DFT results

DFT (r2SCAN) predicts that Sr$_3$Cd$_2$P$_4$ [C2/m, #12] has a V/N of 24.9 Å^3/atom.
DFT (r2SCAN) gives InAl$_8$ [I4/mmm, #139] a V/N of 17.0 Å^3/atom.
SevenNet-l3i5 (machine-learned potential) predicts that VRuNi$_2$Si$_5$ [Imm2, #44] has a V/N of 14.1 Å^3/atom.
DFT (PBEsol) gives InGa2B2P5 [R3m] a V/N of 17.5 Å^3/atom.
PET-OMat-S (machine-learned potential) gives Au$_6$In$_5$Bi [R32, #155] a V/N of 23.9 Å^3/atom.
r2SCAN+rVV10 gives Re$_2$WNi$_{12}$ [I4/m, #87] a V/N of 11.1 Å^3/atom.
hybrid DFT (HSE06) predicts that Sr$_2$HfSe$_4$ [P2$_1$/m, #11] has a V/N of 31.0 Å^3/atom.
DFT (PBEsol) predicts that TiNbO$_4$ [I4$_1$md, #109] has a V/N of 11.0 Å^3/atom.
PET-OMat-S (machine-learned potential) predicts that Zr2VGe6 [C222] has a V/N of 17.2 Å^3/atom.
MACE-MPA-0 (machine-learned potential) predicts that MgCu$_2$SiS$_2$TeSe [Cm, #8] has a V/N of 22.0 Å^3/atom.
MACE-MPA-0 (machine-learned potential) predicts that Mn$_3$Fe$_9$Co$_2$Ni [Cm, #8] has a V/N of 11.0 Å^3/atom.
MACE-MPA-0 (machine-learned potential) gives RuPt$_4$Al$_2$ [I4mm, #107] a V/N of 15.1 Å^3/atom.